Calculated properties

When Nb₂PI₂ (P-3m1, no. 164) is calculated with DFT-PBE, the crystallographic density D_x is 5.71 g/cm^3, the ΔE vs. competing phases is 173 meV atom⁻¹, the cohesive energy is 4.58 eV per atom and the DOS(E_F) is 0.94 per eV per atom.
We ran DFT (r2SCAN) on Li₂Ga₂Al (R-3m, no. 166) and found that its crystallographic density D_x is 3.75 g/cm^3, its cohesive energy is 2.69 eV per atom and its DOS(E_F) is 0.27 per eV per atom.
We ran r2SCAN+rVV10 on Nd₂SbTe₃ (P4₂/nmc, no. 137) and found that its crystallographic density D_x is 7.28 g/cm^3, its ΔE vs. competing phases is 4 meV atom⁻¹ and its DOS(E_F) is 0.14 per eV per atom.
We ran DFT (r2SCAN) on LiSr₂Ge₃ (Fmmm, no. 69) and found that its crystallographic density D_x is 4.44 g/cm^3, its ΔE vs. competing phases is -2 meV atom⁻¹, its cohesive energy is 3.45 eV per atom and its DOS(E_F) is 0.18 per eV per atom.
We ran DFT (r2SCAN) on Rb2U2O7 (P21/c) and found that its crystallographic density D_x is 6.41 g/cm^3, its ΔE vs. competing phases is 12 meV atom⁻¹ and its cohesive energy is 5.99 eV per atom.
We ran r2SCAN+rVV10 on YScAu2Sn2 (P-4m2) and found that its crystallographic density D_x is 9.01 g/cm^3, its ΔE vs. competing phases is 12 meV atom⁻¹ and its cohesive energy is 4.75 eV per atom.
In the lab, YB12 (Fm-3m) shows a density of 3.43 g/cm³ (UB12 type, X-ray density). When yttrium dodecaboride (Fm-3m, no. 225) is calculated with DFT (r2SCAN), the crystallographic density D_x is 3.46 g/cm^3, the ΔE vs. competing phases is -11 meV atom⁻¹, the cohesive energy is 6.30 eV per atom and the DOS(E_F) is 0.07 per eV per atom.
When κ-carbide Co₃AlC is calculated with DFT (r2SCAN), the crystallographic density D_x is 6.97 g/cm^3, the cohesive energy is 5.18 eV per atom and the DOS(E_F) is 0.353 per eV per atom.
We ran DFT (r2SCAN) on ThHg₂ (P6/mmm, no. 191) and found that its crystallographic density D_x is 13.96 g/cm^3, its ΔE vs. competing phases is 30 meV atom⁻¹ and its DOS(E_F) is 0.65 per eV per atom.
When Sr₂Cd₃O₅ (R3m, no. 160) is calculated with DFT (r2SCAN), the crystallographic density D_x is 5.83 g/cm^3, the ΔE vs. competing phases is 92 meV atom⁻¹ and the cohesive energy is 3.96 eV per atom.
When NaCuP (P6₃/mmc, no. 194) is calculated with DFT (r2SCAN), the crystallographic density D_x is 3.50 g/cm^3, the cohesive energy is 3.11 eV per atom and the DOS(E_F) is 0.544 per eV per atom.
We ran DFT (r2SCAN) on CaTb2S4 (I-42d) (no spin) and found that its crystallographic density D_x is 5.46 g/cm^3.
We ran DFT (r2SCAN) on La3GaN (R-3c) and found that its crystallographic density D_x is 6.40 g/cm^3, its ΔE vs. competing phases is -35 meV atom⁻¹, its cohesive energy is 4.84 eV per atom and its DOS(E_F) is 0.48 per eV per atom.
We ran r2SCAN+rVV10 on YInS3 (R3m) and found that its crystallographic density D_x is 3.93 g/cm^3, its ΔE vs. competing phases is 67 meV atom⁻¹ and its cohesive energy is 4.78 eV per atom.
We ran r2SCAN+rVV10 on Li2BeSe2 (P2/m) and found that its crystallographic density D_x is 3.55 g/cm^3 and its cohesive energy is 3.67 eV per atom.
When SrHg₂GeF₆ (Fm-3m, no. 225) is calculated with DFT (r2SCAN), the crystallographic density D_x is 6.64 g/cm^3, the ΔE vs. competing phases is 160 meV atom⁻¹ and the cohesive energy is 3.69 eV per atom.